## CdSnO3 (R3c), (11-20) surface, 8.3 Å film
GAM results
remark: doubtful: it includes the strain energy of another functional's geometry
surface energy: 0.91 J/m²

## Ga2CuBa (Cmcm), (001) surface plane, 14.2 Å film
r2SCAN results
surface energy: 0.85 J/m²

## Ga5P3As2 (Imm2), (100) surface, 3.9 Å film
MACE-MPA-0+D3(BJ) (machine-learned potential) results
surface energy: 0.85 J/m²

## Ta2HfGe2 (P4/mbm), (100) surface plane, 13.9 Å film
r2SCAN+SOC results
remark: doubtful: it includes the strain energy of another functional's geometry
surface energy: 2.36 J/m²

## NbNiSi (Pnma), (100) surface, 9.3 Å film
vdW-DF-cx results
remark: doubtful: it includes the strain energy of another functional's geometry
surface energy: 3.43 J/m²

## ScLa2Ge2 (P4/mbm), (100) surface plane, 11.2 Å film
r2SCAN results
surface energy: 1.27 J/m²

## AlIrTiMg (F-43m), (110) surface plane, 13.1 Å film
PET-OMAD-S (machine-learned potential) results
surface energy: 1.56 J/m²

## PbGaIO6 (P312), (11-20) surface plane, 7.8 Å film
HSE06 results
surface energy: 0.99 J/m²

## Co4Rh (R-3m), (10-11) surface plane, 6.6 Å film
r2SCAN results
surface energy: 2.44 J/m²

## Al2Sc2La (P4/mbm), (100) surface plane, 8.5 Å film
r2SCAN+D3(BJ)-ATM+SOC results
remark: doubtful: it includes the strain energy of another functional's geometry
surface energy: 1.56 J/m²

## AlAu4 (Cmmm), (010) surface plane, 4.9 Å film
MS-B86bl results
remark: doubtful: it includes the strain energy of another functional's geometry
surface energy: 0.90 J/m²

## SnPdAuAg (P3m1), (11-20) surface plane, 9.2 Å film
r2SCAN results
surface energy: 0.63 J/m²

## Ga3N2P (P3m1), (11-20) surface plane, 10.2 Å film
r2SCAN results
surface energy: 0.64 J/m²

## Ag2V3S6Se (P-62m), (10-10) surface, 14.1 Å film
MS-PBEl results
remark: doubtful: it includes the strain energy of another functional's geometry
surface energy: 0.81 J/m²

## Ba2IrO6 (Fm-3m), (110) surface, 11.4 Å film
SevenNet-l3i5 (machine-learned potential) results
surface energy: 0.28 J/m²

## Ir2ZrCa (P4/mmm), (110) surface plane, 9.1 Å film
PET-OMAD-S (machine-learned potential) results
surface energy: 1.57 J/m²

## AuSrAs (I41md), (100) surface plane, 8.8 Å film
PBEsol results
surface energy: 0.86 J/m²

## AlW4Ta5 (P4/mmm), (110) surface plane, 9.2 Å film
EAM (force field) results
surface energy: 2.04 J/m²

## CoMoNb2 (P4/mmm), (110) surface plane, 6.7 Å film
r2SCAN results
remark: doubtful: it includes the strain energy of another functional's geometry
surface energy: 2.57 J/m²

## Pd5Hf3 (P4/mmm), (110) surface plane, 12.0 Å film
HSE06 results
remark: doubtful: it includes the strain energy of another functional's geometry
surface energy: 1.62 J/m²

## Fe3Pt4Ni2 (C2/m), (100) surface, 11.8 Å film
r2SCAN+rVV10 results
remark: doubtful: it includes the strain energy of another functional's geometry
surface energy: 2.52 J/m²

## Au4Si (I-42m), (110) surface plane, 12.0 Å film
PET-MAD-S 1.6 (machine-learned potential) results
surface energy: 0.86 J/m²

## Ag2Ba2S2Se (C2/m), (001) surface plane, 11.9 Å film
r2SCAN results
surface energy: 0.34 J/m²

## AlZn (P4/nmm), (100) surface plane, 7.0 Å film
PET-OMat-S (machine-learned potential) results
surface energy: 0.86 J/m²